With r²SCAN+rVV10, we obtain for Bi2 Br3 Cl3 (P-31m) a maximum phonon frequency ω_max at the Gamma point (no NAC) of 243 cm⁻¹, a phonon frequency ω of the strongest Raman-active mode with 120 < ω < 400 cm⁻¹ of 173 cm⁻¹, a dS/dΩ of the strongest Raman line within 120–400 cm⁻¹ of 742.5 10⁻⁹ per cm and steradian, a combined scattering efficiency of all Raman peaks from 120 to 400 cm⁻¹ (longitudinal optical phonons omitted) of 1413.7 10⁻⁹ per cm and steradian and an integrated intensity of the strongest Raman peak between 120 and 400 cm⁻¹ relative to the whole spectrum of 35 %. Calculations on Li4Pb7 (Immm) with DFT (PBE) yield a magnetic moment of 0.00 μ_B/atom. Calculations on K1 Na1 Pb2 (R-3m) with r²SCAN+rVV10 yield a volume of 34.8 Å³/atom. Calculations on Ca8 H2 O1 Sb4 (I4/mmm) with DFT (r2SCAN) yield an E_form of -1.43 eV/atom. Calculations on B1 Re2 Ru1 (C2/m) with DFT (r2SCAN) yield a volume of 12.1 Å³/atom. Calculations on O4 Si1 Zn2 (I-4) with DFT (r2SCAN) yield an E_form of -2.19 eV/atom. Experiment gives O4 Si1 Zn2 (willemite, R-3) a formation enthalpy of -1644 kJ/mol (298 K). With G0W0@r²SCAN (with r²SCAN's spin-orbit coupling added), we obtain for As2 Na1 O7 Sc1 (C2) a calculated direct bandgap E_g,dir (G0W0 with SOC) of 7.03 eV and a calculated difference between the direct and fundamental band gaps (G0W0+SOC) of 0.04 eV. Calculations on Li1 Na1 P2 Zn2 (P63mc) with r²SCAN+rVV10, for one domain at 0 K yield a magnitude of the longitudinal piezoelectric coefficient d_33 along c of 28.1 pC/N. Calculations on CrTe2I (Cmcm) with r²SCAN+rVV10 yield an E_form of -0.39 eV/atom. Calculations on PdP4S5 (P42/mnm) with DFT (r2SCAN) yield a volume of 25.3 Å³/atom. With r²SCAN+rVV10, we obtain for Ga1 Li1 S4 Sn1 (I-4) a volume of 22.6 Å³/atom. With DFT (r2SCAN), we obtain for Ba1 P2 Rh2 (I4/mmm) (element: Rh) an average Rh 3d5/2 screening shift of 0.13 eV.